Simulation summary

amorphous In-Ga-Zn oxide (In:Ga:Zn = 1:1:2), Zn atom (bonded to 4 O; 2.86 Å from the defect) at interstitial H (charge -1; as a hydroxyl; nearest metals Zn at 2.4 Å, In at 2.6 Å, In at 2.7 Å, Ga at 2.9 Å and Zn at 2.9 Å) by DFT (r2SCAN) (remark: not checked against measurements; a learned potential made the glass; it may ionize in a larger cell; metals trap two of the electrons, and in HSE06 such forms are almost never as stable as charge +1; includes a lasting rearrangement of the glass; without the cell's charged background, about 0.2 eV higher per unit of positive charge; with the core hole its sign may differ) → Zn 1s XPS binding energy shift (initial-state approximation) referenced to the mean of all Zn sites in the defect-free film 0.21 eV, Zn 1s binding energy shift without final-state effects, relative to the same atom in the absence of the defect -0.25 eV